Calculated properties

| compound | space group | system | theory | remark | surface energy [J/m2] | observed |
|---|---|---|---|---|---|---|
| corundum-type indium sesquioxide (0001) surface | R3̄c | film thickness 7.3 Å | PET-OMat-S (machine-learned potential) | - | 0.99 | - |
| AlBNP | P3m1 | (11-20) surface, 6.3 Å film | PBEsol | doubtful: it includes the strain energy of another functional's geometry | 1.43 | - |
| pyrite-type ruthenium ditelluride (001) surface | - | film thickness 9.6 Å | r²SCAN | - | 0.89 | - |
| cobalt monoselenide (112̄0) surface | P6₃/mmc | film thickness 5.3 Å | r²SCAN | doubtful: it includes the strain energy of another functional's geometry | 0.59 | - |
| gallium aluminum sulfide GaAlS₃ | Cc | (010) facet, film thickness 6.4 Å | r²SCAN | - | 0.50 | - |
| hexagonal lanthanum(III) oxide (0001) surface | P3̄m1 | film thickness 6.0 Å | LDA (VWN) | doubtful: it includes the strain energy of another functional's geometry | 0.95 | - |
| titanium tungsten silicide Ti₂WSi₆ | C222 | (001) facet, film thickness 6.5 Å | r²SCAN | doubtful: it includes the strain energy of another functional's geometry | 2.07 | - |
| YAgF4 | R-3m | (11-20) surface, 4.0 Å film | SevenNet-l3i5 (machine-learned potential) | - | 0.25 | - |
| L10 iron palladium (110) surface | - | film thickness 7.6 Å | CHGNet 0.3.0 (machine-learned potential) | - | 0.88 | - |
| bcc elemental potassium (001) surface | - | film thickness 13.0 Å | PBEsol | - | 0.13 | K (bcc, Im-3m): mean surface energy 0.149 J/m² |
| zinc-blende iron mononitride (110) surface | F4̄3m | film thickness 10.5 Å | WC | doubtful: it includes the strain energy of another functional's geometry | 1.72 | - |
| FeB4 | Pnnm | (001) surface, 6.0 Å film | SevenNet-l3i5 (machine-learned potential) | - | 3.11 | - |
| germanium(IV) selenide (010) surface | Fdd2 | film thickness 21.6 Å | TPSS | doubtful: it includes the strain energy of another functional's geometry | 0.16 | - |
| LaBi3 | Pm-3m | (111) surface, 11.6 Å film | vdW-DF2 | - | 0.42 | - |
| titanium platinum silicide TiPtSi | F4̄3m | (110) facet, film thickness 8.3 Å | PET-OMAD-S (machine-learned potential) | - | 2.19 | - |
| MoCr2Si6 | C222 | (001) surface, 6.4 Å film | PBE+rVV10L | doubtful: it includes the strain energy of another functional's geometry | 2.25 | - |
| sodium manganese phosphide NaMnP | P4/nmm | (100) facet, film thickness 9.4 Å | SevenNet-l3i5 (machine-learned potential) | - | 0.80 | - |
| tin(IV) oxide (100) surface | I4/m | film thickness 5.4 Å | PBE+D3 | doubtful: it includes the strain energy of another functional's geometry | 0.93 | - |
| Ag₂Cu₂Al intermetallic | I4mm | (110) facet, film thickness 8.4 Å | PET-OMAD-S (machine-learned potential) | - | 1.20 | - |
| MgSn intermetallic | Pmmn | (100) facet, film thickness 8.9 Å | MACE-MPA-0 (machine-learned potential) | - | 0.53 | - |
| IrCoAl2 | Fm-3m | (110) surface, 16.5 Å film | r²SCAN | - | 2.14 | - |
| wurtzite zinc(II) sulfide (112̄0) surface | P6₃mc | film thickness 7.7 Å | PBE | - | 0.36 | - |
| Ti3Cr2N5 | C2/m | (100) surface, 12.6 Å film | PBEsol | - | 2.61 | - |
| LiC6 | P6/mmm | (10-10) surface, 3.7 Å film | PBEsol | doubtful: it includes the strain energy of another functional's geometry | 3.74 | - |
| copper indium gallium oxide Cu₂InGaO₄ | P3̄m1 | (112̄0) facet, film thickness 6.4 Å | PBE | - | 0.60 | - |
| TiW₂ intermetallic | P3̄m1 | (112̄0) facet, film thickness 8.9 Å | PBE | doubtful: it includes the strain energy of another functional's geometry | 2.68 | - |
| W₃Ag₂ intermetallic | Fmmm | (010) facet, film thickness 6.7 Å | MACE-MPA-0 (machine-learned potential) | - | 1.91 | - |
| Ba2HF3 | R3m | (11-20) surface, 4.4 Å film | PBE+D3(BJ) | doubtful: it includes the strain energy of another functional's geometry | 0.55 | - |
| CdPb intermetallic | P6̄m2 | (112̄0) facet, film thickness 5.1 Å | PBEsol | - | 0.41 | - |
| PtNiAl₂ intermetallic | Pmn2₁ | (100) facet, film thickness 6.2 Å | r²SCAN | doubtful: it includes the strain energy of another functional's geometry | 1.74 | - |
| half-Heusler CoZrSb (110) surface | - | film thickness 10.8 Å | r²SCAN | - | 1.86 | - |
| MoGeC₂ (112̄0) surface | P3m1 | film thickness 4.8 Å | r²SCAN | doubtful: it includes the strain energy of another functional's geometry | 1.81 | - |